Calculated properties

1. InScO3 (space group P63/mmc, hexagonal): GGA-PBEsol lattice constant a 3.423 angstrom, unit cell dimension c 12.50 angstrom, ρ 5.440 g cm⁻³, average nearest-neighbor distance 2.077 angstrom, minimum first-shell distance around Sc 1.976 angstrom, longest Sc bond length in the first coordination shell 2.105 angstrom